At the DD-RSH-CAM level, Ta on Ga's site in zinc-blende GaSb [F-43m] shows a nearest-neighbor Ta-Sb distance (charge state 0) of 2.70 Å, a Ta off-site displacement, q = 0 of 0.08 Å, a nearest-neighbor Ta-Ga distance (charge state -4) of 2.61 Å and a Ta off-site displacement, q = -4 of 1.10 Å.
At the hybrid DFT (HSE06) level, a substitutional tantalum impurity at the aluminum site in AlSb shows a nearest-neighbor Ta-Sb distance (charge state +1) of 2.71 Å, a Ta off-site displacement, q = +1 of 0.09 Å, a nearest-neighbor Ta-Sb distance (charge state 0) of 2.72 Å, a Ta off-site displacement, q = 0 of 0.05 Å, a nearest-neighbor Ta-Al distance (charge state -1) of 2.82 Å and a Ta off-site displacement, q = -1 of 2.52 Å.